Calculated properties

formula & system & theory & remark & result \\
\hline
coincidence interface of W(001) with TiN(001) & periodic interface cell with 8:9 surface cells, 45° between the lattices, TiN strain -0.2% × -0.2% & r²SCAN+rVV10 & the same calculation in r2SCAN missed its lab check; an idealized interface; a lower structure may exist & work of adhesion (W_adh) 3.07 J m⁻²; work of separation, with each side retaining its own interfacial atoms 3.15 J m⁻² \\
the bcc Mo(110) / CsCl-type OsSi(110) junction & listed from the bottom up, matched at 11:6 surface cells, strained by up to 1.4%, each crystal's close-packed rows turned from the last one's by 9° & RPBE & the same calculation in r2SCAN missed its lab check; an idealized interface & Mo/OsSi work of adhesion, Mo lower and OsSi upper 3.52 J m⁻² \\
fcc Cu(111) capped by fcc Ir(111) & listed from the bottom up, coherent, strained by up to 3.8%, close-packed rows parallel & GGA-PBEsol & the same calculation in r2SCAN missed its lab check; an idealized interface & interfacial work of adhesion, Ir overlayer on Cu 4.00 J m⁻² \\
the CsCl-type IrAl(110) / Si-terminated fluorite NiSi2(111) junction & listed from the bottom up, strained by up to 1.6%, each crystal's close-packed rows turned from the last one's by 9° & r²SCAN & this method missed its lab check; an idealized interface & Wad (NiSi2 on IrAl) 2.28 J m⁻² \\
coincidence interface of Rh(111) with Si-terminated 3C-SiC(111) & periodic interface cell with 4:3 surface cells, 30° between the lattices, SiC strain 0.7% × 0.7% & r²SCAN & this method missed its lab check; an idealized interface & work of adhesion (W_adh) 4.39 J m⁻² \\
the coincidence interface of Si-terminated CoSi2(111) with β-Si3N4(0001) & matched at 4:1 surface cells, rotated by 0°, Si3N4 strained by -1.2% and -1.2% & RPBE & the same calculation in r2SCAN missed its lab check; an idealized interface & work of adhesion (W_adh) 2.40 J m⁻² \\
coincidence interface of Rh(111) with Ti-terminated TiN(111) & periodic interface cell with 16:13 surface cells, 13.9° between the lattices, TiN strain -0.4% × -0.4% & GGA-PBEsol & the same calculation in r2SCAN missed its lab check; an idealized interface; its electronic or magnetic state is unsure & work of adhesion (W_adh) 5.68 J m⁻² \\
the coincidence interface of Al-terminated θ-CuAl2(001) with TiN(001) & matched at 1:4 surface cells, rotated by 0°, TiN strained by 0.3% and 0.3% & r²SCAN & this method missed its lab check; an idealized interface & work of adhesion (W_adh) 1.68 J m⁻²; work of separation, with each side retaining its own interfacial atoms 1.68 J m⁻² \\
coherent interface of C54 TiSi2(001) with O-terminated α-quartz SiO2(0001) & surface meshes matched 1:1, azimuthal rotation 0.1°, epitaxial strains in SiO2 of -2.9% and -3.4%, Miller indices for a < b < c & r²SCAN+rVV10 & the same calculation in r2SCAN missed its lab check; an idealized interface; the partner is strained, as a thick film wouldn't be; the bare oxygen-rich face may have a lower form & work of adhesion (W_adh) 6.40 J m⁻²; work of separation, with each side retaining its own interfacial atoms 6.76 J m⁻² \\
fcc Rh(111) / one sheet of 2H-MoS2 / fcc Rh(111) junction & listed from the bottom up, matched at 4:3:4 surface cells, strained by up to 1.3%, each crystal's close-packed rows turned from the last one's by 30° then 30°, the two leads twinned, taking the sheet's zigzag rows & rev-vdW-DF2 & the same calculation in r2SCAN missed its lab check; an idealized interface & work of adhesion (between the 2H-MoS2 and the upper Rh) 1.49 J/m² \\
coincidence interface of tetragonal MoSi2(110) with two sheets of graphene & 4:13 surface unit cell match, twist angle 13.9°, graphene strain 2.1% and 1.8% & r²SCAN+rVV10 & the same calculation in r2SCAN missed its lab check; an idealized interface & work of adhesion (W_adh) 0.48 J m⁻² \\
hcp Ru(0001) / 7 atomic planes of N-terminated rock-salt TiN(111) / fcc Rh(111) junction & bottom/middle/top, surface cell ratio 9:7:9, ε_max = 1.4%, in-plane rotation of close-packed rows between adjacent crystals 19° (lower interface), 19° (upper interface) & RPBE & the same calculation in r2SCAN missed its lab check; an idealized interface & ideal work of adhesion between the TiN layer and the ruthenium below it 1.81 J m⁻²; work of adhesion per unit area of the upper Rh to the TiN 1.26 J m⁻² \\
CsCl-structure IrAl(110) / 7-plane N-terminated rock-salt TaN(111) / CsCl-structure IrAl(110) & bottom/middle/top, surface cell ratio 8:12:8, ε_max = 3.2%, in-plane rotation of close-packed rows between adjacent crystals 7° (lower interface), 7° (upper interface) & GGA-PBEsol & the same calculation in r2SCAN missed its lab check; an idealized interface; a layer is distorted or partly rebuilt; a lower structure may exist & adhesion work between TaN and the top IrAl 1.88 J m⁻² \\
hcp Ru(0001) / 4 atomic planes of fcc Al(111) / hcp Ru(0001) junction & from bottom to top, strain no more than 2.8%, close-packed rows aligned & RPBE & the same calculation in r2SCAN missed its lab check; an idealized interface & thermodynamic work of adhesion, Al/upper Ru interface 4.09 J m⁻² \\
the coherent interface of Ir(111) with Ru(0001) & matched at 1:1 surface cells, rotated by 0°, Ru strained by 0.5% and 0.5% & GGA-PBEsol & the same calculation in r2SCAN missed its lab check; an idealized interface & work of adhesion (W_adh) 5.82 J m⁻² \\
coincidence interface of Ru(0001) with Ta-terminated WC-type TaN(0001) & periodic interface cell with 16:13 surface cells, 13.9° between the lattices, TaN strain 2.2% × 2.2% & RPBE & the same calculation in r2SCAN missed its lab check; an idealized interface & work of adhesion (W_adh) 4.86 J m⁻² \\
the fcc Ir(111) / 2 atomic planes of hcp Ti(0001) / fcc Ir(111) junction & listed from the bottom up, matched at 16:13:16 surface cells, strained by up to 1.8%, each crystal's close-packed rows turned from the last one's by 14° then 14°, the two leads aligned & RPBE & the same calculation in r2SCAN missed its lab check; an idealized interface; a layer is distorted or partly rebuilt; a lower structure may exist & work of adhesion (between the lower Ir and the Ti) 4.70 J/m²; thermodynamic work of adhesion, Ti/upper Ir interface 4.79 J m⁻² \\
interface joining the (111) face of fcc copper to the (110) face of Os2Al3-type Ru2Al3 & layers listed bottom to top, 12:2 commensurate supercell, up to 2.6% strain, close-packed directions misaligned by 11° between successive crystals & RPBE & the same calculation in r2SCAN missed its lab check; an idealized interface & Cu/Ru2Al3 work of adhesion, Cu lower and Ru2Al3 upper 2.32 J m⁻² \\
fcc-Cu(111)/hcp-Ru(0001) heterointerface & layers listed bottom to top, 16:13 commensurate supercell, up to 1.9% strain, close-packed directions misaligned by 14° between successive crystals & r²SCAN & this method missed its lab check; an idealized interface & interfacial work of adhesion, Ru overlayer on Cu 3.44 J m⁻² \\
interface joining the (111) face of fcc aluminum to the (110) face of CsCl-type RhAl & listed bottom to top, 13:7 surface-cell match, strain ≤ 1.3%, close-packed rows parallel & RPBE & the same calculation in r2SCAN missed its lab check; an idealized interface & Al/RhAl work of adhesion, Al lower and RhAl upper 2.25 J m⁻² \\
C11b MoSi2(110) / 1 atomic plane of rock-salt TiN(001) / C11b MoSi2(110) junction & bottom/middle/top, surface cell ratio 6:12:6, ε_max = 2.5%, in-plane rotation of close-packed rows between adjacent crystals 3° (lower interface), 3° (upper interface) & GGA-PBEsol & the same calculation in r2SCAN missed its lab check; an idealized interface; a layer is distorted or partly rebuilt & adhesion work between TiN and the top MoSi2 2.16 J m⁻² \\
rock-salt TaC(001) / hcp Ru(0001) junction & layers listed bottom to top, 3:5 commensurate supercell, up to 2.5% strain, close-packed directions misaligned by 14° between successive crystals & GGA-PBEsol & the same calculation in r2SCAN missed its lab check; an idealized interface & Ru-on-TaC work of adhesion 3.48 J m⁻² \\
fcc Cu(111) / bcc Mo(110) junction & layers listed bottom to top, 10:8 commensurate supercell, up to 0.9% strain, close-packed directions misaligned by 6° between successive crystals & GGA-PBEsol & the same calculation in r2SCAN missed its lab check; an idealized interface & interfacial work of adhesion, Mo overlayer on Cu 3.82 J m⁻² \\
interface joining the (111) face of fcc rhodium to the (010) face of MnP-type NiSi & layers listed bottom to top, 23:5 commensurate supercell, up to 0.4% strain, close-packed directions misaligned by 3° between successive crystals & r²SCAN & this method missed its lab check; an idealized interface; it has moments that may be an artifact; a lower structure may exist & Rh/NiSi work of adhesion, Rh lower and NiSi upper 4.11 J m⁻² \\